Formula; Symmetry; Functional; Result
Ag₃BaF₁₂Na₄; Im3̄, no. 204; DFT (r2SCAN); "⟨V_Bader⟩(Na) 7.3 Å3; ⟨V_Bader⟩(Ag) 17.6 Å3; ⟨V_Bader⟩(Ba) 23.0 Å3; ⟨V_Bader⟩(F) 14.5 Å3"
Fe₃Ho₂Si₅; P4/mnc, no. 128; DFT (r2SCAN); density of states at the Fermi energy 0.30 per eV per atom
scandium tungstate (Sc₂W₃O₁₂); P2/c, no. 13; DFT (r2SCAN); "n-type DOS effective mass 9.6 m_0; conduction band effective density of states N_c at room temperature 7.5e+20 per cm³; energy difference between the first and second conduction bands 0.00 eV; hole mass 6.3 m_0; density of states effective mass of holes 8.5 m_0; effective density of states at the valence band edge at room temperature 6.2e+20 per cm³"
AlCuMg₃₀O₃₂; P4/mmm, no. 123; DFT (r2SCAN); "C11 299 GPa; C12 100 GPa; C13 102 GPa; C33 300 GPa; C44 151 GPa; C66 150 GPa"
Na6CoS4; P63mc; DFT (r2SCAN); "C11 59.5 GPa; C12 29.3 GPa; C13 21.0 GPa; C33 53.2 GPa; C44 16.0 GPa"
Co₁₅O₂₈; P1̄, no. 2; r2SCAN+U; E(VB) − E(VB−1) in the spin channel of the valence-band maximum 0.00 eV
C₂H₁₂N₆O₆S₂Zn; Fdd2, no. 43; r2SCAN+rVV10; "bulk-to-shear modulus ratio 3.04; longitudinal acoustic velocity 4.87 km s⁻¹; shear-wave speed c_s 2.33 km s⁻¹; average sound velocity 2.62 km s⁻¹; θ_D 357 K; theoretical minimum κ_L 1.1 W m⁻¹ K⁻¹"
NiV2O6; P-31m; hybrid DFT (HSE06); largest magnitude of the magnetisation integrated over one Ni-centred atomic sphere 1.71 μB
C₂₈H₂₄HgN₂O₂S₂; P1̄, no. 2; hybrid DFT (HSE06); calculated E_g 4.0 eV
Cu₄Sc₂Zn₅; Fmmm, no. 69; DFT (r2SCAN); "V_zz(Sc) 4.23 ×10²¹ V/m²; η_Q(Sc) 0.02; Sc quadrupolar coupling constant C_Q (absolute value) 22.5 MHz; highest pure quadrupole resonance frequency of scandium 4.82 MHz; V_zz(Cu) -1.67 ×10²¹ V/m²; η_Q(Cu) 0.02"
AlAs3O9; Cc; DFT (r2SCAN); "Al 3p electron count per atom (filled states) 0.7; occupied Al 3p band centre relative to the VBM -4.70 eV; As 4s electron count per atom (filled states) 0.5; occupied As 4s band centre relative to the VBM -9.21 eV; As 4p electron count per atom (filled states) 1.2; occupied As 4p band centre relative to the VBM -5.15 eV"
K6U5V2O23; P21/c; DFT (r2SCAN); energy spacing of the two uppermost valence bands 0.00 eV